Simulation summary

Compound & Symmetry & System & Theory & Remark & Result \\
\hline
baddeleyite-type HfO$_{2}$ & - & nearest-neighbor $\mathrm{Li_{i}}$–$\mathrm{La_{Hf}}$ pair, charge +2, spin 1, about C1 symmetry, nucleus: O with 3 Hf at 2.11 to 2.26 Å, 1 O at 2.22 Å and 1 Li at 2.26 Å, 2.22 Å from the atom with the most spin & HSE06 hybrid DFT & - & isotropic ¹⁷O hyperfine constant A$_{iso}$ -32.1 MHz; anisotropic ¹⁷O hyperfine coupling constant b (A∥ = a + 2b) -33.9 MHz; eQV_zz/h at the ¹⁷O nucleus -7.00 MHz; electric field gradient asymmetry parameter 0.23; spin density integrated over the atom's Voronoi cell 0.419 electrons; site-projected net spin of s character (PAW sphere) 0.011 electrons \\
alpha-Al$_{2}$O$_{3}$ & R$\bar{3}$c & nearest-neighbor $\mathrm{F_{O}}$–$\mathrm{F_{O}}$ pair, charge -1, spin 1/2, about C1 symmetry, nucleus: O with 3 Al at 1.82 to 1.89 Å, 2.45 Å from the atom with the most spin & DD-PBE0 on HSE06 geometries & this charge is never the stable one & isotropic ¹⁷O hyperfine constant A$_{iso}$ -78.0 MHz; anisotropic ¹⁷O hyperfine coupling constant b (A∥ = a + 2b) -6.25 MHz; eQV_zz/h at the ¹⁷O nucleus 3.12 MHz; spin density integrated over the atom's Voronoi cell 0.049 electrons \\